Calculated properties

Q: What does hybrid DFT (HSE06) give for I1 Nb1 O2 in Ama2?
A: The calculated energy gap is 1.47 eV.